{"formula": "tetragonal intermetallic Fe2CoNi", "sg": "P4/mmm", "case": "+0.5% isotropic strain within the (100) plane", "xc": "PET-OMat-S (machine-learned potential)", "cell volume per atom [Å³/atom]": 11.4}
{"formula": "tetragonal intermetallic Fe2Pt3Ni3", "sg": "P4mm", "case": "+1% isotropic strain within the (001) plane", "xc": "PBEsol", "cell volume per atom [Å³/atom]": 12.7}
{"formula": "Fe2Si3", "sg": "P-4c2", "xc": "PET-OMat-S+D3(BJ) (machine-learned potential)", "cell volume per atom [Å³/atom]": 11.6}
{"formula": "trigonal titanium molybdenum aluminum carbide Ti3Mo3Al2C4", "sg": "P3m1", "case": "external pressure of 2.5 GPa", "xc": "PBEsol", "cell volume per atom [Å³/atom]": 12.0}